Calculations on Al substituting for Cu at the asymmetric 37° grain boundary (-4 -3 5)/(-1 0 1) in θ-CuAl2 (lowest arrangement found, 3.47 antisite atoms per nm²) with PBEsol (remark: not checked against measurements) yield a segregation energy from a substitutional site in bulk CuAl2 (negative if bound) (mean per antisite atom) of -0.52 eV.